Relaxed structures from a DFT study of Ta at the coincidence interface of Mo(110) with Si-terminated 3C-SiC(111)

They can include metastable forms and reference structures, such as a clean host or a free molecule. Learned potentials proposed many of the starting structures, and made any amorphous part.

A periodic cell (Mo128Ta), relaxed in r2SCAN:
129
Lattice="12.6031 0 0 0 12.6031 0 0 0 12.6031" pbc="T T T"
Mo 6.306 0 0.009
Mo 9.438 0.003 0.022
Mo 9.446 3.149 0.004
Mo 6.327 3.162 0.015
Mo 12.588 3.194 0.046
Mo 3.158 6.331 0.014
Mo 9.451 6.298 0
Mo 12.6 6.311 0.009
Mo 9.445 9.447 0.013
Mo 12.602 9.442 0.02
Mo 3.144 9.45 0.003
Mo 6.295 9.455 0.002
Mo 3.186 12.591 0.042
Mo 0.005 0.011 0.053
Mo 3.268 3.273 0.127
Mo 1.589 1.593 1.631
Mo 4.749 1.572 1.607
Mo 7.877 1.574 1.583
Mo 11.023 1.58 1.591
Mo 7.883 4.721 1.576
Mo 11.025 4.723 1.578
Mo 1.57 4.755 1.607
Mo 4.747 4.75 1.605
Mo 1.571 7.882 1.583
Mo 4.718 7.886 1.575
Mo 7.864 7.867 1.552
Mo 11.024 7.871 1.571
Mo 1.575 11.027 1.588
Mo 4.719 11.029 1.577
Mo 7.868 11.027 1.573
Mo 11.021 11.025 1.589
Mo -0.001 0.003 3.147
Mo 9.445 0 3.147
Mo 6.276 6.28 3.134
Mo 9.45 6.274 3.13
Mo 9.432 9.434 3.106
Mo 12.6 9.448 3.145
Mo 6.272 9.456 3.13
Mo 3.152 0.001 3.163
Mo 6.301 -0.001 3.159
Mo 6.303 3.142 3.161
Mo 9.45 3.146 3.153
Mo 3.157 3.161 3.185
Mo 12.6 3.156 3.165
Mo 3.138 6.308 3.161
Mo 12.598 6.305 3.159
Mo 3.143 9.454 3.153
Mo 7.758 7.761 4.615
Mo 1.576 1.581 4.722
Mo 4.726 1.573 4.734
Mo 7.876 1.577 4.733
Mo 11.021 1.585 4.716
Mo 1.57 4.729 4.736
Mo 4.717 4.721 4.742
Mo 7.863 4.698 4.723
Mo 11.023 4.717 4.727
Mo 11.034 7.834 4.691
Mo 1.575 7.879 4.732
Mo 4.695 7.867 4.722
Mo 1.582 11.024 4.713
Mo 4.715 11.028 4.726
Mo 7.834 11.04 4.693
Mo 11.015 11.017 4.683
Mo 9.141 9.144 6.004
Mo -0.001 0.002 6.221
Mo 3.164 0.005 6.294
Mo 6.289 0.001 6.304
Mo 9.433 0.062 6.293
Mo 3.145 3.149 6.303
Mo 6.295 3.144 6.307
Mo 0.002 3.168 6.296
Mo 9.445 3.157 6.302
Mo 9.431 6.25 6.29
Mo 3.142 6.299 6.308
Mo 6.272 6.275 6.31
Mo 12.6 6.292 6.303
Mo 0.056 9.431 6.284
Mo 3.154 9.448 6.3
Mo 6.246 9.434 6.29
Mo 10.462 10.46 7.32
Mo 1.591 1.594 7.819
Mo 4.733 1.581 7.879
Mo 7.859 1.585 7.879
Mo 11.025 1.667 7.883
Mo 1.577 4.737 7.88
Mo 4.719 4.723 7.882
Mo 7.867 4.715 7.882
Mo 11.021 4.734 7.879
Mo 7.831 7.834 7.893
Mo 11.011 7.824 7.87
Mo 1.581 7.862 7.877
Mo 4.712 7.871 7.882
Mo 1.659 11.026 7.878
Mo 4.731 11.025 7.877
Mo 7.823 11.017 7.873
Ta 11.815 11.822 8.675
Mo 3.189 3.193 9.445
Mo 3.197 0.011 9.466
Mo 6.29 0.003 9.461
Mo 9.361 0.001 9.46
Mo 0.009 3.204 9.469
Mo 6.308 3.157 9.457
Mo 9.44 3.166 9.462
Mo -0.001 6.295 9.46
Mo 3.153 6.312 9.457
Mo 6.301 6.305 9.457
Mo 9.444 6.291 9.46
Mo 3.162 9.442 9.46
Mo 6.287 9.447 9.46
Mo 9.428 9.432 9.518
Mo 12.598 9.363 9.455
Mo 0.573 0.575 10.028
Mo 4.774 1.594 11.049
Mo 7.866 1.58 11.039
Mo 7.879 4.729 11.031
Mo 11.023 4.736 11.036
Mo 1.59 4.779 11.049
Mo 4.75 4.754 11.029
Mo 1.576 7.87 11.038
Mo 4.725 7.883 11.033
Mo 7.875 7.879 11.036
Mo 11.018 7.86 11.043
Mo 1.587 10.962 11.046
Mo 4.731 11.027 11.035
Mo 7.856 11.023 11.045
Mo 10.965 1.594 11.053
Mo 11.021 11.025 11.12
Mo 1.887 1.896 11.345
Mo 6.304 6.308 12.598

A periodic cell (C40Mo69Si40Ta), relaxed in r2SCAN with the first 32 atoms held:
150
Lattice="-2.7286 7.7175 0 -10.9142 0 0 0.1092 -0.5503 23.1472" pbc="T T T"
Si -10.949 0.038 20.033
Si -5.492 0.038 20.033
Si -10.917 6.227 20.016
Si -5.46 6.227 20.016
Si -8.182 1.572 20.094
Si -2.725 1.572 20.094
Si -10.912 3.148 20.081
Si -5.455 3.148 20.081
Si -8.202 4.701 20.083
Si -2.745 4.701 20.083
C -7.278 0.025 20.551
C -1.821 0.025 20.551
C -10.006 4.699 20.576
C -4.549 4.699 20.576
C -12.711 6.24 20.667
C -7.254 6.24 20.667
C -10.028 1.592 20.796
C -4.571 1.592 20.796
C -7.26 3.145 20.77
C -1.803 3.145 20.77
Mo -10.318 -0.107 22.623
Mo -4.861 -0.107 22.623
Mo -8.581 2.448 22.64
Mo -3.124 2.448 22.64
Mo -12.339 5.031 22.587
Mo -6.882 5.031 22.587
Mo -7.63 -0.115 22.688
Mo -2.173 -0.115 22.688
Mo -11.343 2.441 22.689
Mo -5.886 2.441 22.689
Mo -9.587 5.02 22.696
Mo -4.13 5.02 22.696
Mo -9.608 1.709 1.721
Mo -6.872 1.724 1.683
Mo -4.151 1.71 1.719
Mo -1.413 1.725 1.683
Mo -10.55 4.276 1.672
Mo -7.817 4.293 1.71
Mo -5.094 4.276 1.672
Mo -2.359 4.293 1.712
Mo -11.461 6.844 1.712
Mo -6.001 6.845 1.716
Mo -8.698 6.864 1.723
Mo -3.241 6.863 1.724
Mo -10.54 0.423 3.927
Mo -7.806 0.419 3.947
Mo -5.085 0.424 3.925
Mo -2.35 0.419 3.946
Mo -11.448 2.994 3.931
Mo -8.713 2.998 3.914
Mo -5.989 2.997 3.928
Mo -3.254 2.998 3.915
Mo -12.343 5.564 3.93
Mo -9.625 5.575 3.939
Mo -6.888 5.566 3.928
Mo -4.163 5.577 3.942
Mo -9.645 1.716 6.149
Mo -6.911 1.717 6.131
Mo -4.182 1.719 6.139
Mo -1.44 1.713 6.138
Mo -10.511 4.272 6.146
Mo -5.061 4.274 6.139
Mo -11.453 6.858 6.141
Mo -5.99 6.855 6.133
Mo -7.807 4.272 6.153
Mo -2.35 4.27 6.162
Mo -8.708 6.85 6.151
Mo -3.253 6.849 6.15
Mo -10.605 0.399 8.423
Mo -5.162 0.382 8.356
Mo -7.912 0.456 8.362
Mo -2.451 0.461 8.375
Mo -11.401 2.97 8.412
Mo -8.723 2.988 8.416
Mo -5.951 2.973 8.394
Mo -3.264 3.005 8.395
Mo -12.276 5.481 8.39
Mo -6.827 5.474 8.393
Mo -9.564 5.605 8.407
Mo -4.107 5.62 8.408
Mo -7.122 -0.076 10.631
Mo -1.666 -0.084 10.634
Mo -9.947 1.624 10.628
Ta -4.479 1.632 10.599
Mo -7.359 3.235 10.626
Mo -1.874 3.189 10.638
Mo -10.211 4.604 10.603
Mo -4.729 4.627 10.618
Mo -12.93 6.263 10.634
Mo -7.439 6.285 10.635
Si -8.218 1.591 12.513
Si -2.741 1.588 12.548
Si -10.975 3.129 12.531
Si -5.534 3.152 12.539
Si -8.266 4.695 12.526
Si -2.81 4.686 12.523
Si -10.98 6.223 12.518
Si -5.523 6.237 12.522
Si -10.949 0.055 12.563
Si -5.504 0.05 12.567
C -10.038 1.596 13.142
C -4.584 1.603 13.131
C -7.332 3.143 13.149
C -10.063 4.678 13.147
C -1.852 0.05 13.171
C -7.322 0.05 13.156
C -1.861 3.144 13.153
C -4.609 4.686 13.153
C -12.78 6.22 13.166
C -7.324 6.226 13.171
Si -7.314 0.049 15.045
Si -10.037 1.597 15.041
Si -4.581 1.599 15.036
Si -7.318 3.138 15.041
Si -1.856 3.139 15.045
Si -10.043 4.68 15.041
Si -4.586 4.683 15.044
Si -12.764 6.22 15.05
Si -1.851 0.047 15.055
Si -7.307 6.221 15.052
C -9.121 0.056 15.641
C -3.664 0.058 15.641
C -6.397 1.594 15.644
C -0.938 1.595 15.65
C -3.668 3.14 15.649
C -11.85 4.673 15.646
C -6.394 4.672 15.645
C -9.119 6.222 15.646
C -9.127 3.14 15.65
C -3.659 6.22 15.651
Si -9.111 0.052 17.541
Si -3.654 0.053 17.541
Si -11.842 4.675 17.546
Si -6.386 4.675 17.545
Si -9.116 6.217 17.55
Si -6.392 1.595 17.555
Si -0.934 1.596 17.558
Si -9.119 3.141 17.561
Si -3.662 3.141 17.56
Si -3.657 6.217 17.553
C -10.913 0.054 18.144
C -5.457 0.054 18.143
C -10.934 6.221 18.115
C -5.477 6.221 18.115
C -8.211 1.606 18.174
C -2.754 1.606 18.175
C -10.934 3.125 18.172
C -5.477 3.125 18.171
C -8.184 4.675 18.163
C -2.726 4.675 18.164

A periodic cell (C40Mo69Si40Ta), relaxed in r2SCAN with the first 32 atoms held:
150
Lattice="-2.7286 7.7175 0 -10.9142 0 0 0.1092 -0.5503 23.1472" pbc="T T T"
Si -10.949 0.038 20.033
Si -5.492 0.038 20.033
Si -10.917 6.227 20.016
Si -5.46 6.227 20.016
Si -8.182 1.572 20.094
Si -2.725 1.572 20.094
Si -10.912 3.148 20.081
Si -5.455 3.148 20.081
Si -8.202 4.701 20.083
Si -2.745 4.701 20.083
C -7.278 0.025 20.551
C -1.821 0.025 20.551
C -10.006 4.699 20.576
C -4.549 4.699 20.576
C -12.711 6.24 20.667
C -7.254 6.24 20.667
C -10.028 1.592 20.796
C -4.571 1.592 20.796
C -7.26 3.145 20.77
C -1.803 3.145 20.77
Mo -10.318 -0.107 22.623
Mo -4.861 -0.107 22.623
Mo -8.581 2.448 22.64
Mo -3.124 2.448 22.64
Mo -12.339 5.031 22.587
Mo -6.882 5.031 22.587
Mo -7.63 -0.115 22.688
Mo -2.173 -0.115 22.688
Mo -11.343 2.441 22.689
Mo -5.886 2.441 22.689
Mo -9.587 5.02 22.696
Mo -4.13 5.02 22.696
Mo -9.607 1.716 1.72
Mo -6.871 1.732 1.683
Mo -4.149 1.716 1.72
Mo -1.413 1.733 1.681
Mo -10.55 4.282 1.674
Mo -7.817 4.301 1.712
Mo -5.093 4.282 1.672
Mo -2.358 4.302 1.711
Mo -11.457 6.853 1.713
Mo -8.698 6.87 1.724
Mo -6.001 6.853 1.716
Mo -3.241 6.87 1.723
Mo -10.536 0.444 3.923
Mo -7.805 0.436 3.947
Mo -5.084 0.443 3.927
Mo -2.347 0.434 3.947
Mo -11.442 3.011 3.927
Mo -8.707 3.014 3.918
Mo -5.987 3.011 3.928
Mo -3.252 3.013 3.916
Mo -12.342 5.581 3.932
Mo -9.621 5.596 3.942
Mo -6.884 5.58 3.929
Mo -4.162 5.595 3.939
Mo -9.639 1.739 6.148
Mo -4.179 1.738 6.145
Mo -1.44 1.74 6.144
Mo -10.508 4.296 6.143
Mo -5.057 4.292 6.134
Mo -2.339 4.293 6.141
Mo -11.451 6.884 6.143
Mo -5.998 6.889 6.133
Mo -6.898 1.739 6.152
Mo -7.806 4.298 6.15
Mo -8.709 6.874 6.151
Mo -3.255 6.873 6.155
Mo -4.093 5.673 8.341
Mo -10.6 0.438 8.424
Mo -5.143 0.423 8.421
Mo -7.905 0.499 8.386
Mo -2.437 0.515 8.389
Mo -11.4 3.017 8.4
Mo -8.729 3.035 8.411
Mo -5.951 3.002 8.388
Mo -3.273 3.036 8.404
Mo -12.273 5.521 8.377
Mo -6.822 5.516 8.38
Mo -9.565 5.643 8.412
Mo -7.115 -0.073 10.642
Mo -1.673 -0.077 10.647
Mo -9.937 1.623 10.623
Mo -4.485 1.589 10.633
Mo -7.342 3.137 10.637
Mo -1.87 3.094 10.624
Mo -10.202 4.602 10.609
Ta -4.732 4.586 10.586
Mo -12.905 6.289 10.629
Mo -7.468 6.276 10.632
Si -8.226 1.561 12.533
Si -2.768 1.569 12.534
Si -10.977 3.111 12.528
Si -5.534 3.087 12.543
Si -8.258 4.666 12.511
Si -2.786 4.667 12.513
Si -10.971 6.209 12.519
Si -5.529 6.224 12.533
Si -10.951 0.039 12.563
Si -5.497 0.034 12.571
C -10.044 1.578 13.148
C -1.864 3.118 13.149
C -10.059 4.657 13.142
C -4.607 4.654 13.123
C -7.316 0.03 13.165
C -1.859 0.035 13.166
C -4.584 1.57 13.156
C -7.332 3.113 13.15
C -12.772 6.206 13.162
C -7.325 6.202 13.172
Si -10.04 1.583 15.044
Si -4.581 1.579 15.05
Si -7.319 3.121 15.042
Si -1.857 3.122 15.041
Si -10.043 4.666 15.037
Si -4.586 4.664 15.028
Si -12.763 6.206 15.047
Si -7.312 0.034 15.05
Si -1.854 0.035 15.052
Si -7.309 6.204 15.053
C -9.122 0.043 15.642
C -3.664 0.041 15.646
C -3.669 3.127 15.647
C -11.85 4.659 15.641
C -6.393 4.657 15.64
C -9.12 6.206 15.647
C -3.661 6.205 15.642
C -6.398 1.58 15.65
C -0.94 1.581 15.651
C -9.128 3.127 15.651
Si -9.112 0.044 17.542
Si -3.654 0.043 17.544
Si -11.842 4.667 17.543
Si -6.384 4.666 17.543
Si -3.658 6.207 17.548
Si -6.393 1.587 17.558
Si -0.936 1.587 17.558
Si -9.12 3.134 17.561
Si -3.662 3.134 17.56
Si -9.116 6.208 17.551
C -10.914 0.046 18.143
C -5.457 0.046 18.144
C -10.934 6.213 18.115
C -5.476 6.212 18.114
C -8.212 1.599 18.175
C -2.755 1.599 18.174
C -10.935 3.118 18.172
C -5.477 3.118 18.171
C -8.183 4.668 18.163
C -2.726 4.668 18.163

A periodic cell (C40Mo69Si40Ta), relaxed in r2SCAN with the first 32 atoms held:
150
Lattice="-2.7286 7.7175 0 -10.9142 0 0 0.1092 -0.5503 23.1472" pbc="T T T"
Si -10.949 0.038 20.033
Si -5.492 0.038 20.033
Si -10.917 6.227 20.016
Si -5.46 6.227 20.016
Si -8.182 1.572 20.094
Si -2.725 1.572 20.094
Si -10.912 3.148 20.081
Si -5.455 3.148 20.081
Si -8.202 4.701 20.083
Si -2.745 4.701 20.083
C -7.278 0.025 20.551
C -1.821 0.025 20.551
C -10.006 4.699 20.576
C -4.549 4.699 20.576
C -12.711 6.24 20.667
C -7.254 6.24 20.667
C -10.028 1.592 20.796
C -4.571 1.592 20.796
C -7.26 3.145 20.77
C -1.803 3.145 20.77
Mo -10.318 -0.107 22.623
Mo -4.861 -0.107 22.623
Mo -8.581 2.448 22.64
Mo -3.124 2.448 22.64
Mo -12.339 5.031 22.587
Mo -6.882 5.031 22.587
Mo -7.63 -0.115 22.688
Mo -2.173 -0.115 22.688
Mo -11.343 2.441 22.689
Mo -5.886 2.441 22.689
Mo -9.587 5.02 22.696
Mo -4.13 5.02 22.696
Mo -9.608 1.713 1.719
Mo -6.871 1.728 1.683
Mo -4.15 1.712 1.719
Mo -1.414 1.728 1.682
Mo -10.551 4.28 1.672
Mo -7.816 4.298 1.711
Mo -5.093 4.279 1.672
Mo -2.36 4.297 1.711
Mo -11.46 6.848 1.713
Mo -6.001 6.849 1.714
Mo -8.699 6.867 1.723
Mo -3.241 6.867 1.725
Mo -10.543 0.432 3.926
Mo -7.81 0.429 3.947
Mo -5.082 0.431 3.925
Mo -2.349 0.427 3.947
Mo -11.446 3.003 3.928
Mo -8.713 3.006 3.912
Mo -5.986 3.003 3.925
Mo -3.252 3.006 3.916
Mo -12.344 5.573 3.929
Mo -9.624 5.588 3.939
Mo -6.884 5.572 3.929
Mo -4.164 5.587 3.942
Mo -9.645 1.729 6.148
Mo -6.901 1.721 6.128
Mo -4.178 1.722 6.142
Mo -1.444 1.726 6.148
Mo -10.519 4.29 6.136
Mo -7.806 4.29 6.137
Mo -5.05 4.283 6.137
Mo -11.452 6.874 6.145
Mo -5.997 6.87 6.144
Mo -2.346 4.284 6.157
Mo -8.712 6.862 6.151
Mo -3.252 6.862 6.156
Mo -8.754 3.004 8.348
Mo -5.93 3.004 8.345
Mo -10.609 0.406 8.427
Mo -5.159 0.419 8.418
Mo -7.899 0.494 8.388
Mo -2.455 0.476 8.385
Mo -11.411 2.987 8.411
Mo -3.264 3.017 8.42
Mo -12.274 5.5 8.389
Mo -6.827 5.492 8.383
Mo -9.559 5.627 8.407
Mo -4.106 5.632 8.411
Mo -7.143 -0.116 10.649
Mo -1.657 -0.046 10.643
Mo -9.951 1.614 10.628
Mo -4.482 1.609 10.617
Ta -7.331 3.159 10.604
Mo -1.877 3.161 10.631
Mo -10.202 4.606 10.605
Mo -4.723 4.608 10.613
Mo -12.923 6.253 10.64
Mo -7.416 6.315 10.631
Si -8.237 1.558 12.536
Si -2.761 1.577 12.529
Si -10.976 3.119 12.527
Si -5.502 3.126 12.538
Si -8.271 4.709 12.524
Si -2.801 4.673 12.524
Si -10.984 6.212 12.529
Si -5.514 6.219 12.515
Si -10.953 0.041 12.566
Si -5.5 0.057 12.56
C -4.582 1.59 13.149
C -7.327 3.131 13.121
C -10.065 4.667 13.149
C -4.599 4.672 13.15
C -7.32 0.035 13.166
C -1.858 0.039 13.164
C -10.047 1.584 13.151
C -1.864 3.127 13.15
C -12.779 6.21 13.171
C -7.32 6.227 13.167
Si -1.854 0.042 15.05
Si -10.041 1.589 15.046
Si -4.58 1.59 15.046
Si -7.316 3.131 15.028
Si -1.857 3.129 15.042
Si -10.044 4.672 15.043
Si -4.584 4.675 15.041
Si -7.312 0.039 15.051
Si -12.764 6.212 15.053
Si -7.305 6.217 15.05
C -9.121 0.049 15.643
C -3.663 0.051 15.645
C -6.398 1.588 15.643
C -9.124 3.133 15.646
C -11.851 4.665 15.645
C -6.394 4.665 15.638
C -9.117 6.213 15.647
C -3.661 6.215 15.649
C -0.94 1.587 15.652
C -3.668 3.134 15.65
Si -9.111 0.048 17.543
Si -3.654 0.049 17.543
Si -11.842 4.67 17.545
Si -6.386 4.67 17.542
Si -6.393 1.592 17.555
Si -0.935 1.591 17.558
Si -9.118 3.137 17.559
Si -3.662 3.138 17.561
Si -9.114 6.212 17.551
Si -3.658 6.213 17.552
C -10.914 0.05 18.144
C -5.457 0.051 18.143
C -10.933 6.216 18.115
C -5.477 6.216 18.114
C -8.211 1.603 18.174
C -2.754 1.603 18.176
C -10.933 3.122 18.171
C -5.477 3.122 18.17
C -8.183 4.671 18.163
C -2.726 4.672 18.164

A periodic cell (C40Mo69Si40Ta), relaxed in r2SCAN with the first 32 atoms held:
150
Lattice="-2.7286 7.7175 0 -10.9142 0 0 0.1092 -0.5503 23.1472" pbc="T T T"
Si -10.949 0.038 20.033
Si -5.492 0.038 20.033
Si -10.917 6.227 20.016
Si -5.46 6.227 20.016
Si -8.182 1.572 20.094
Si -2.725 1.572 20.094
Si -10.912 3.148 20.081
Si -5.455 3.148 20.081
Si -8.202 4.701 20.083
Si -2.745 4.701 20.083
C -7.278 0.025 20.551
C -1.821 0.025 20.551
C -10.006 4.699 20.576
C -4.549 4.699 20.576
C -12.711 6.24 20.667
C -7.254 6.24 20.667
C -10.028 1.592 20.796
C -4.571 1.592 20.796
C -7.26 3.145 20.77
C -1.803 3.145 20.77
Mo -10.318 -0.107 22.623
Mo -4.861 -0.107 22.623
Mo -8.581 2.448 22.64
Mo -3.124 2.448 22.64
Mo -12.339 5.031 22.587
Mo -6.882 5.031 22.587
Mo -7.63 -0.115 22.688
Mo -2.173 -0.115 22.688
Mo -11.343 2.441 22.689
Mo -5.886 2.441 22.689
Mo -9.587 5.02 22.696
Mo -4.13 5.02 22.696
Mo -9.607 1.712 1.72
Mo -6.87 1.728 1.683
Mo -4.149 1.713 1.722
Mo -1.413 1.727 1.684
Mo -10.55 4.278 1.673
Mo -7.815 4.297 1.714
Mo -5.092 4.278 1.674
Mo -2.358 4.297 1.712
Mo -11.458 6.848 1.716
Mo -6 6.848 1.716
Mo -8.697 6.867 1.725
Mo -3.24 6.866 1.725
Mo -10.538 0.432 3.928
Mo -7.805 0.428 3.947
Mo -5.081 0.432 3.928
Mo -2.349 0.427 3.947
Mo -11.443 3.002 3.928
Mo -8.708 3.005 3.917
Mo -5.985 3.003 3.933
Mo -3.249 3.004 3.915
Mo -12.339 5.571 3.931
Mo -9.62 5.586 3.943
Mo -6.884 5.573 3.929
Mo -4.162 5.585 3.941
Mo -9.638 1.729 6.148
Mo -6.9 1.722 6.143
Mo -4.184 1.724 6.148
Mo -1.438 1.728 6.142
Mo -10.507 4.282 6.143
Mo -5.055 4.277 6.134
Mo -11.445 6.871 6.144
Mo -8.711 6.862 6.15
Mo -5.993 6.868 6.147
Mo -3.248 6.864 6.145
Mo -7.806 4.281 6.153
Mo -2.344 4.279 6.158
Mo -10.593 0.429 8.422
Mo -5.153 0.409 8.425
Mo -7.895 0.485 8.379
Mo -2.45 0.497 8.38
Mo -11.399 2.987 8.413
Mo -8.728 3.01 8.414
Mo -5.944 2.987 8.408
Mo -3.263 2.994 8.409
Mo -12.245 5.499 8.397
Mo -6.847 5.489 8.38
Mo -9.556 5.626 8.41
Ta -4.084 5.639 8.435
Mo -7.118 -0.091 10.64
Mo -1.659 -0.056 10.634
Mo -9.952 1.629 10.63
Mo -4.487 1.617 10.628
Mo -7.348 3.169 10.624
Mo -1.884 3.204 10.628
Mo -10.187 4.611 10.614
Mo -12.911 6.283 10.642
Mo -7.447 6.281 10.635
Mo -4.784 4.562 10.661
Si -8.227 1.578 12.526
Si -2.766 1.583 12.522
Si -10.984 3.127 12.529
Si -5.532 3.116 12.542
Si -8.262 4.68 12.516
Si -2.812 4.683 12.521
Si -10.98 6.218 12.521
Si -5.521 6.225 12.523
Si -5.496 0.049 12.564
Si -10.955 0.053 12.568
C -10.046 1.594 13.146
C -4.587 1.589 13.147
C -7.332 3.128 13.149
C -1.872 3.134 13.146
C -10.063 4.67 13.144
C -4.611 4.67 13.15
C -7.32 0.042 13.158
C -1.862 0.047 13.162
C -12.782 6.218 13.165
C -7.324 6.217 13.166
Si -7.314 0.042 15.046
Si -1.857 0.044 15.048
Si -10.041 1.592 15.043
Si -4.583 1.59 15.044
Si -7.319 3.13 15.042
Si -1.861 3.131 15.039
Si -10.044 4.674 15.038
Si -4.588 4.674 15.039
Si -12.766 6.214 15.048
Si -7.309 6.214 15.049
C -9.123 0.051 15.641
C -3.666 0.05 15.643
C -6.399 1.587 15.648
C -0.942 1.589 15.648
C -3.671 3.134 15.649
C -11.852 4.667 15.641
C -6.396 4.666 15.643
C -9.12 6.215 15.645
C -3.664 6.215 15.645
C -9.129 3.134 15.65
Si -9.112 0.049 17.541
Si -3.655 0.049 17.542
Si -11.844 4.672 17.543
Si -6.387 4.671 17.544
Si -9.116 6.213 17.549
Si -3.659 6.213 17.549
Si -6.394 1.592 17.556
Si -0.937 1.592 17.556
Si -9.121 3.138 17.561
Si -3.663 3.138 17.56
C -10.915 0.051 18.143
C -5.458 0.05 18.144
C -10.935 6.217 18.114
C -5.478 6.217 18.115
C -8.212 1.603 18.174
C -2.755 1.603 18.175
C -10.936 3.122 18.171
C -5.478 3.122 18.171
C -8.185 4.672 18.164
C -2.727 4.672 18.163

A periodic cell (C40Mo69Si40Ta), relaxed in r2SCAN with the first 32 atoms held:
150
Lattice="-2.7286 7.7175 0 -10.9142 0 0 0.1092 -0.5503 23.1472" pbc="T T T"
Si -10.949 0.038 20.033
Si -5.492 0.038 20.033
Si -10.917 6.227 20.016
Si -5.46 6.227 20.016
Si -8.182 1.572 20.094
Si -2.725 1.572 20.094
Si -10.912 3.148 20.081
Si -5.455 3.148 20.081
Si -8.202 4.701 20.083
Si -2.745 4.701 20.083
C -7.278 0.025 20.551
C -1.821 0.025 20.551
C -10.006 4.699 20.576
C -4.549 4.699 20.576
C -12.711 6.24 20.667
C -7.254 6.24 20.667
C -10.028 1.592 20.796
C -4.571 1.592 20.796
C -7.26 3.145 20.77
C -1.803 3.145 20.77
Mo -10.318 -0.107 22.623
Mo -4.861 -0.107 22.623
Mo -8.581 2.448 22.64
Mo -3.124 2.448 22.64
Mo -12.339 5.031 22.587
Mo -6.882 5.031 22.587
Mo -7.63 -0.115 22.688
Mo -2.173 -0.115 22.688
Mo -11.343 2.441 22.689
Mo -5.886 2.441 22.689
Mo -9.587 5.02 22.696
Mo -4.13 5.02 22.696
Mo -9.607 1.712 1.719
Mo -6.869 1.728 1.682
Mo -4.147 1.712 1.72
Mo -1.412 1.728 1.684
Mo -10.549 4.278 1.672
Mo -7.814 4.297 1.71
Mo -5.091 4.277 1.673
Mo -2.358 4.298 1.713
Mo -11.458 6.847 1.713
Mo -5.998 6.848 1.716
Mo -8.696 6.865 1.723
Mo -3.241 6.865 1.723
Mo -10.54 0.431 3.928
Mo -7.804 0.425 3.94
Mo -5.078 0.429 3.923
Mo -2.346 0.426 3.95
Mo -11.444 3.002 3.926
Mo -8.709 3.005 3.914
Mo -5.982 3.002 3.928
Mo -3.25 3.002 3.918
Mo -12.341 5.567 3.93
Mo -9.618 5.582 3.938
Mo -6.879 5.57 3.926
Mo -4.161 5.585 3.946
Mo -9.651 1.732 6.136
Mo -6.89 1.729 6.123
Mo -10.508 4.282 6.149
Mo -5.05 4.28 6.146
Mo -11.452 6.861 6.126
Mo -8.696 6.852 6.137
Mo -5.99 6.869 6.143
Mo -4.183 1.725 6.153
Mo -1.436 1.724 6.151
Mo -7.798 4.279 6.153
Mo -2.341 4.279 6.162
Mo -3.249 6.859 6.154
Mo -7.892 0.487 8.255
Mo -10.598 0.404 8.428
Mo -5.14 0.406 8.408
Mo -2.44 0.466 8.378
Mo -11.397 2.984 8.418
Mo -8.715 3.004 8.409
Mo -5.945 2.974 8.418
Mo -3.261 3.008 8.416
Mo -12.265 5.506 8.403
Mo -6.82 5.483 8.39
Mo -9.549 5.622 8.405
Mo -4.101 5.62 8.41
Ta -7.172 -0.081 10.604
Mo -1.65 -0.06 10.638
Mo -9.945 1.62 10.622
Mo -4.498 1.643 10.627
Mo -7.348 3.222 10.633
Mo -1.89 3.175 10.636
Mo -10.184 4.61 10.612
Mo -4.753 4.62 10.611
Mo -12.973 6.227 10.645
Mo -7.434 6.292 10.649
Si -8.238 1.6 12.528
Si -2.768 1.583 12.528
Si -10.99 3.123 12.527
Si -5.536 3.128 12.528
Si -8.27 4.696 12.519
Si -2.82 4.67 12.533
Si -11.002 6.195 12.532
Si -5.513 6.224 12.522
Si -10.953 0.05 12.565
Si -5.48 0.058 12.568
C -7.324 0.044 13.13
C -10.05 1.593 13.148
C -4.588 1.601 13.149
C -7.336 3.142 13.15
C -1.861 0.047 13.162
C -1.874 3.131 13.153
C -10.069 4.665 13.152
C -4.615 4.668 13.153
C -12.793 6.21 13.173
C -7.319 6.223 13.167
Si -7.315 0.044 15.033
Si -1.858 0.045 15.05
Si -10.043 1.593 15.044
Si -4.584 1.596 15.045
Si -7.321 3.135 15.04
Si -1.862 3.131 15.044
Si -10.046 4.672 15.043
Si -4.591 4.675 15.044
Si -7.308 6.217 15.05
Si -12.771 6.213 15.054
C -9.123 0.051 15.637
C -3.667 0.054 15.642
C -6.402 1.589 15.642
C -11.854 4.667 15.645
C -6.398 4.668 15.646
C -9.122 6.218 15.64
C -3.667 6.216 15.649
C -0.943 1.589 15.651
C -9.129 3.134 15.652
C -3.672 3.137 15.654
Si -9.112 0.049 17.54
Si -3.656 0.05 17.542
Si -11.844 4.672 17.545
Si -6.388 4.673 17.545
Si -9.117 6.216 17.547
Si -6.395 1.592 17.554
Si -0.937 1.593 17.558
Si -9.121 3.138 17.562
Si -3.664 3.139 17.563
Si -3.661 6.214 17.552
C -10.914 0.051 18.143
C -5.459 0.051 18.142
C -10.935 6.218 18.114
C -5.479 6.218 18.116
C -8.213 1.603 18.174
C -2.756 1.604 18.175
C -10.936 3.123 18.172
C -5.48 3.122 18.171
C -8.186 4.674 18.163
C -2.728 4.673 18.165
